Computed values

Within r²SCAN, NbFe3 (R-3m, #166) is found to have a volume of 13 Å³ per atom.

Within r²SCAN, La2MgRh4Si3 (P-4m2, #115) is found to have a mean Bader charge (La) of 1.56 e, a mean Bader charge (Mg) of 1.53 e, a mean Bader charge (Rh) of -1.27 e and a mean Bader charge (Si) of 0.13 e.

Within r²SCAN, Sc3CoAu2 (P4/mmm, #123) is found to have a shear modulus of 45.7 GPa, a Young's modulus of 120 GPa, a Poisson ratio of 0.32, a density of 8.95 g/cm³, a hydrostatic bulk modulus of 110 GPa and a universal anisotropy index of 0.25.

When WO3 (P21/c) is measured, the band gap is 2.6 eV. gamma-tungsten(VI) oxide was studied in HSE06, where its calculated band gap equals 2.9 eV.

Within r2SCAN+rVV10, La4SiTe2S (P2/m, #10) is found to have an interband ε2 (0.5 eV) of 13, an interband ε2 (0.75 eV) of 11, an interband ε2 (1 eV) of 6.2, an interband ε2 (1.25 eV) of 5.1, an interband ε2 (1.5 eV) of 6.5 and an interband ε2 (2 eV) of 5.5.

Within r²SCAN, CaAg2(CO3)2 (R-3) is found to have an energy above hull of 27 meV/atom, a cohesive energy of 5.19 eV/atom and a density of 4.54 g/cm³.

Within r²SCAN, Sr3CuNb2O9 (C2/m, #12) is found to have an elastic constant (C11) of 211 GPa, an elastic constant (C12) of 98.7 GPa, an elastic constant (C13) of 85.1 GPa, an elastic constant (C22) of 290 GPa, an elastic constant (C23) of 105 GPa and an elastic constant (C33) of 275 GPa.

CaLa5Te6 (C2/m) was studied in r2SCAN+rVV10, where its elastic constant (C11) equals 91.6 GPa, its elastic constant (C12) equals 31.3 GPa, its elastic constant (C13) equals 48.1 GPa, its elastic constant (C22) equals 91.5 GPa, its elastic constant (C23) equals 48.3 GPa and its elastic constant (C33) equals 73.8 GPa.

Within r²SCAN, Na2Sr(CO3)2 (R-3, #148) is found to have a quadrupole coupling size (Sr) of 60.9 MHz, a highest NQR line (Sr) of 10.2 MHz, a field gradient Vzz (C) of 3.19 ×10²¹ V/m², a field gradient's asymmetry (C) of 0.00, a field gradient Vzz (O) of 12.3 ×10²¹ V/m² and a field gradient's asymmetry (O) of 1.

NbNiPt6 (Fmmm, #69) was studied in r²SCAN, where its mean Bader basin volume (Nb) equals 11.6 Å³, its mean Bader basin volume (Ni) equals 10.8 Å³ and its mean Bader basin volume (Pt) equals 16.3 Å³.

Na2NbO2(AsO4) (C2/c, #15) was studied in r2SCAN + spin-orbit coupling, where its valence spin splitting equals 0.00 meV, its valence spin splitting coefficient α equals 0.00 eV Å, its conduction spin splitting equals 0.00 meV and its conduction spin splitting coefficient α equals 0.00 eV Å.

Y6NiZn5 (Cmmm, #65) was studied in r²SCAN, where its states at the Fermi level per eV per atom of its element (Y 4d) equals 0.96, its states at the Fermi level per eV per atom of its element (Ni 3d) equals 0.34 and its states at the Fermi level per eV per atom of its element (Zn 3d) equals 0.015.

CaC8O4F4·4H2O (P21/m) was studied in r2SCAN+rVV10, where its mean electron mass equals 7.10 electron masses.

SiO2 (R-3) was studied in r²SCAN, where its elastic constant (C11) equals 60.4 GPa, its elastic constant (C12) equals 28.2 GPa, its elastic constant (C13) equals -10.8 GPa, its elastic constant (C33) equals 15.0 GPa, its elastic constant (C44) equals 11.8 GPa and its elastic constant (C14) equals -2.6 GPa.

Within HSE06, elpasolite K2LiScF6 (Fm-3m, #225) is found to have a calculated band gap of 9.5 eV.

C7H13N3O3 (P-1, #2) was studied in r2SCAN+rVV10 shifted to the HSE06 gap, where its refractive index at long wavelengths equals 1.62, its electronic permittivity equals 2.62, its refractive index at 589 nm equals 1.63, its birefringence at long wavelengths equals 0.088, its birefringence at 589 nm equals 0.094 and its Abbe number equals 56.

Within r²SCAN, Ba2GeS3F2 (Pnma, #62) is found to have an energy of formation of -2.4 eV per atom.

Within HSE06, Li3USn2Te6 (C2/m, #12) is found to have a calculated band gap of 0.0 eV.

YRhSb (Pnma, #62) was studied in r²SCAN, where its electrons per atom (filled shells, Y 4d) equals 2.1, its band centre from the Fermi level (filled shells, Y 4d) equals -2.51 eV, its electrons per atom (filled shells, Rh 4d) equals 8.5, its band centre from the Fermi level (filled shells, Rh 4d) equals -2.41 eV, its electrons per atom (filled shells, Sb 5s) equals 1.4 and its band centre from the Fermi level (filled shells, Sb 5s) equals -10.23 eV.

Within r2SCAN+U+rVV10, MnGa2Cl8 (Pc) is found to have a mean Bader basin volume (Mn) of 11.4 Å³, a mean Bader basin volume (Ga) of 11.0 Å³ and a mean Bader basin volume (Cl) of 30.9 Å³.

Within r2SCAN+U, Li5Ti2V5O12 (P1, #1) is found to have an energy of formation of -2.6 eV per atom.

Sr2Co(SeO3)3 (P-1) was studied in r2SCAN+U, where its bulk over shear modulus equals 1.98, its longitudinal sound speed equals 4.19 km/s, its transverse sound speed equals 2.30 km/s, its mean sound speed equals 2.57 km/s, its Debye temperature equals 309 K and its minimum lattice thermal conductivity equals 0.80 W/(m K).

HfTi2N3 (Immm, #71) was studied in r²SCAN, where its field gradient Vzz (Hf) equals -7.23 ×10²¹ V/m², its field gradient's asymmetry (Hf) equals 0.18, its quadrupole coupling size (Hf) equals 589 MHz, its highest NQR line (Hf) equals 126 MHz, its field gradient Vzz (Ti) equals 0.30 ×10²¹ V/m² and its field gradient's asymmetry (Ti) equals 0.28.

C6H4Cl2N2NiO (P2/c, #13) was studied in r2SCAN+rVV10, where its elastic constant (C46) equals -5.9 GPa.